Computed values

Calculations on a Janus MoSSe homobilayer with atomic sequence S-Mo-Se-Se-Mo-S and stacking sequence AbA BcB from bottom to top (8 GPa pressure applied perpendicular to the layers, first letter is the lowest site, anion sites in capitals) with rev-vdW-DF2 with spin-orbit coupling (remark: not checked against measurements) yield a splitting between the two highest valence bands at K of 142 meV and an atom-averaged electrostatic potential of the upper layer minus that of the lower layer of -98.2 mV. With HSE06 on r2SCAN+rVV10 geometries, we obtain for a parallel bilayer of H-WTe2 in AbA BcB stacking (sites lettered from the bottom, anions in capitals) (remark: not checked against measurements) a splitting between the two highest valence bands at K of 60 meV and an atom-averaged electrostatic potential of the upper layer minus that of the lower layer of -47.3 mV.